Calculated properties

| crystal | space group | case | theory | remark | ΔE‡(N2* dissociation, MLIP//MLIP) [eV] | MLIP energy of adjacent coadsorbed N2 fragments (MLIP-relaxed structures) [eV] |
|---|---|---|---|---|---|---|
| Dy2SeS | R-3m, rhombohedral | (10-14) slab | PET-MAD, on structures that it relaxed and DFT didn't | on (10−14), next to Dy and Se | 1.49 | -1.20 |